## 4H-SiC (P63mc), B on Si's site next to Cl on C's site, 4H polytype, charge +1, spin 1/2, on the hexagonal site of C and the quasi-cubic site of Si, about C1 symmetry, nucleus: C with 4 Si at 1.88 to 1.90 Å, 4.4 Å from the atom with the most spin
r2SCAN on HSE06 geometries results
remark: in a test radical the isotropic part was over 25% off the all-electron value
¹³C Fermi contact term a: 24.2 MHz
¹³C anisotropic hyperfine parameter b (A∥ = a + 2b): 1.49 MHz

## cubic diamond (carbon), pair made of a Be substitutional and a S substitutional, charge -1, spin 1/2, about Cs symmetry, nucleus: C with 4 C at 1.51 to 1.56 Å, 2.96 Å from the atom with the most spin, mean of 2 alike
hybrid DFT (HSE06) results
¹³C Fermi contact term a: 31.1 MHz
¹³C anisotropic hyperfine parameter b (A∥ = a + 2b): 0.77 MHz
N↑ − N↓ in the atom's Voronoi cell: 0.008 electrons
s contribution to the site's PAW-sphere spin magnetisation: 0.004 electrons
p-orbital spin population in the atom's PAW sphere: 0.002 electrons